Crystal  Case  Method  Remark  Result
Ruddlesden-Popper Sr4Ti3O10 with 1 La and 1 Na substituting for Sr per 2 formula units  most stable arrangement identified, P1 cell fully relaxed at 0 GPa  r2SCAN+rVV10  not checked against measurements; the Ruddlesden-Popper cell can't hold tilts that may lower it  Sr effective coordination number 9.9; maximum displacement d_max of Sr from its ideal site 0.08 angstrom; mean La–X distance (X = bonded atom) 2.665 angstrom; shortest bond distance involving lanthanum 2.527 angstrom; La effective coordination number 10.8; maximum displacement d_max of La from its ideal site 0.07 angstrom
Pb-alloyed RP Sr4Ti3O10 (2 Sr → Pb per 2 f.u.)  lowest in energy of the arrangements tried, relaxed to σij = 0, P-1 space group  r2SCAN+rVV10  not checked against measurements  Sr effective coordination number 10.5; maximum displacement d_max of Sr from its ideal site 0.06 angstrom; mean Ti–X distance (X = bonded atom) 1.951 angstrom; shortest bond distance involving titanium 1.851 angstrom; Ti effective coordination number 5.9; maximum displacement d_max of Ti from its ideal site 0.03 angstrom